Simulation summary

Compound; Symmetry; Case; Functional; Result
ScTeCl; Pmmn; gap: HSE06, wavelength: 589, thickness: 500; an independent-particle absorption spectrum with spin-orbit coupling (r2SCAN, with HSE06's shift); "calculated optical absorption edge minus bandgap (with SOC) 0.48 eV; index of refraction at λ = 589 nm with spin–orbit interaction 3.03; Δn (589 nm, with SOC) 0.761"
cubic CdO2; Pa-3; -; HSE06 hybrid DFT; calculated band gap E_g 3.2 eV
Lu₂H₂SeI₂; Imm2; -; r2SCAN+D3; "density ρ 7.63 g cm⁻³; signed distance to the hull of all other phases (positive above) 148 meV per atom"
CsTlO2; R-3m; -; B3LYP; calculated band gap E_g 2.3 eV
thorium diarsenide (ThAs₂); Pnma; -; r2SCAN+rVV10; "density ρ 8.81 g cm⁻³; signed distance to the hull of all other phases (positive above) -19 meV per atom; cohesion energy 5.39 eV per atom; electronic DOS g(E_F) 0.06 per eV per atom"
Rb₄N₉I; Im3̄; -; r2SCAN+rVV10; V/N 21 Å3/atom
RhCaRbH₆; F4̄3m; -; r2SCAN meta-GGA; scattering efficiency S of the strongest band at Raman shifts from 1800 to 2800 cm⁻¹ 469.5 10⁻⁹ per cm and steradian
GaBiO₃; Cmcm; -; HSE06 hybrid DFT; magnetic moment per atom 0.0 μ_B/atom